trigonal NaLiMgTe2 (P3m1, no. 156) / PET-MAD-S 1.6 (machine-learned potential) / formation energy: -1.16 eV per atom
ZrGaSi2 (I4/mmm) / HSE06 hybrid DFT / formation energy: -0.28 eV per atom
orthorhombic Al2InGaPSb3 (Amm2, no. 38) / PET-MAD-S 1.6 (machine-learned potential) / formation energy: -0.23 eV per atom
BaAg2SnO4 (I222) / HSE06 hybrid DFT / formation energy: -1.28 eV per atom